r2SCAN+rVV10 predicts that Ba4CeS6 (R-3c) has an occupation n_5p per Ba atom of 6.0, an occupied Ba 5p band centre relative to the VBM of -11.81 eV, an occupation n_5d per Ce atom of 2.3, an occupation n_4f per Ce atom of 1.0, an occupied Ce 4f band centre relative to the VBM of -0.56 eV and an occupation n_3p per S atom of 5.1.